Calculated properties

| compound | symmetry | case | experiment | theory | remark | result |
|---|---|---|---|---|---|---|
| BaMgPH | #129 | - | - | SCAN+rVV10 | - | formation energy from the elements -1.0 eV atom⁻¹ |
| InSbSSe$_{2}$ | #156 | +1% uniaxial strain along [11-20], other dimensions held | - | r2SCAN+D3(BJ) | - | absorption edge at α = 10 μm⁻¹ 1.762 eV; reflectance (589 nm) 48.06 %; n at 589 nm 4.611; extinction coefficient k at 589 nm 2.007; n at 193 nm 1.056; extinction coefficient k at 193 nm 1.622 |
| HfC$_{12}$ | #225 | - | - | r2SCAN | - | density ρ 5.814 g/cm3; mean NN distance 1.540 angstrom; lattice parameter along the a axis 7.170 angstrom; average of the 5 shortest interatomic distances from the C site 1.738 angstrom |
| Ag8In3 | C2/m | +1.2% shear strain between [100] and [010] | - | r2SCAN | - | calculated electronic band gap 0.0 eV |
| TiFe$_{3}$Cd$_{2}$ | #123 | - | - | r2SCAN-L | doubtful: it includes the strain energy of another functional's geometry | formation energy from the elements 0.2 eV atom⁻¹ |
| NbWMn4 | P-3m1 | +3% biaxial strain in the (0001) plane | - | vdW-DF3-opt1 | doubtful: the average over energy may be far from the value at the Fermi level itself, and can even change the other way | electronic DOS in a window of about ±0.4 eV centered on the Fermi energy 1.470 states/eV per atom |
| Hf$_{3}$PO | #63 | - | - | PBEsol | - | volume 15 Å3/atom |
| Cd7Se3Te4 | R3m | +1.2% shear strain between [1-100] and [0001] | - | r2SCAN | - | E(ε) − E(0) 0.186 meV per atom; shear stress 0.152 GPa |
| Cu$_{2}$HgGeS$_{4}$ | #40 | - | Cu2HgGeS4 (high-temperature orthorhombic, Pmn21): band gap 1.6 eV | HSE06 | - | calculated electronic band gap 0.0 eV |
| ordered Zr$_{0.25}$Ti$_{0.75}$Si$_{0.75}$Ge$_{0.25}$ | #6 | +1.8% shear strain between [100] and [010] | - | r2SCAN | - | electronic DOS in a window of about ±0.2 eV centered on the Fermi energy 0.359 states/eV per atom; E(ε) − E(0) 1.312 meV per atom; shear stress 1.462 GPa |
| ordered HfS$_{1.5}$Te$_{0.5}$ | #12 | +2% uniaxial strain along [010] | - | r2SCAN+D3(BJ) | - | volume 25 Å3/atom |
| Nb$_{3}$PbC | #63 | - | - | PET-MAD-S 1.6 (machine-learned potential) | - | lowest zone-center optical phonon frequency (negative if imaginary) 65.96 1/cm |